Simulation summary

crystal; symmetry; system; method; energy of Mn²⁺'s emission from r2SCAN+U [eV]
monoclinic Cl₂SZn; C2, No. 5; -; r2SCAN+U, scaled to measurement; 2.40
cubic AlBeF₇Mg; P2₁3, No. 198; -; r2SCAN+U, scaled to measurement; 2.51
tetragonal InO₈PSZn; I4̄m2, No. 119; -; r2SCAN+U, scaled to measurement; 2.63
monoclinic AgMgNaO₄Si; Pc, No. 7; -; r2SCAN+U, scaled to measurement; 2.45
orthorhombic F₇KMgZr; Cmcm, No. 63; -; r2SCAN+U, scaled to measurement; 2.15
calcium ferrite-type Al₂MgO₄; Pnma, No. 62; -; r2SCAN+U, scaled to measurement; 1.98
anhydrite (CaO₄S); Cmcm, No. 63; -; r2SCAN+U, scaled to measurement; 2.56
triclinic Ca₃Mg₃O₁₂Te₂; P1, No. 1; -; r2SCAN+U, scaled to measurement; 2.03
monoclinic Au₂I₄Mg; P2/m, No. 10; ion: Mn2+; r2SCAN+U, scaled to measurement; 1.72
tetragonal Mg₃O₁₂S₂Se; I4₁/amd, No. 141; -; r2SCAN+U, scaled to measurement; 2.64
SrYMgTaO6; Pc; -; r2SCAN+U, scaled to measurement; 1.70
tetragonal B₂CaF₈; P4/nnc, No. 126; -; r2SCAN+U, scaled to measurement; 2.74
cubic CaGa₂O₄; Fd3̄m, No. 227; -; r2SCAN+U, scaled to measurement; 2.42
Zn2SiS4; I-4; -; r2SCAN+U, scaled to measurement; 2.20
cubic perovskite F₃MgTl; -; -; r2SCAN+U, scaled to measurement; 2.17
tetragonal MgO₆Sn₂Sr; P4₂/nmc, No. 137; ion: Mn2+; r2SCAN+U, scaled to measurement; 2.46
monoclinic F₅MgSb; P2₁/c, No. 14; -; r2SCAN+U, scaled to measurement; 2.08
Ca2LaYGa2O8; P21/m; ion: Mn2+; r2SCAN+U, scaled to measurement; 1.81
cubic CsF₃Mg; Pm3̄m, No. 221; -; r2SCAN+U, scaled to measurement; 2.25
triclinic Au₇HfMg₈Na₇O₂₈Sb₂Sn₃; P1, No. 1; -; r2SCAN+U, scaled to measurement; 1.66
kilchoanite (Ca₃O₇Si₂); -; -; r2SCAN+U, scaled to measurement; 2.12
monoclinic Ge₂N₈SiTiZn₄; P2₁, No. 4; -; r2SCAN+U, scaled to measurement; 2.13
cubic O₄SZn; F4̄3m, No. 216; -; r2SCAN+U, scaled to measurement; 2.71
zincospiroffite (O₈Te₃Zn₂); -; -; r2SCAN+U, scaled to measurement; 1.69
monoclinic Ca₂Ge₃O₈; C2/m, No. 12; ion: Mn2+; r2SCAN+U, scaled to measurement; 2.05
cubic F₂Sr; -; -; r2SCAN+U, scaled to measurement; 2.39
triclinic F₄O₂₀SbSr₈Ta₃Zn₄; P1, No. 1; -; r2SCAN+U, scaled to measurement; 1.71
monoclinic FLaMgO₄Si; C2/c, No. 15; -; r2SCAN+U, scaled to measurement; 1.73
MgHfO3; R-3; -; r2SCAN+U, scaled to measurement; 1.93
rhombohedral CaF₆Si; R3̄, No. 148; ion: Mn2+; r2SCAN+U, scaled to measurement; 2.51
CaZnF4; I41/a; -; r2SCAN+U, scaled to measurement; 2.17
tetragonal MgO₄SnZn; P4₁22, No. 91; -; r2SCAN+U, scaled to measurement; 2.54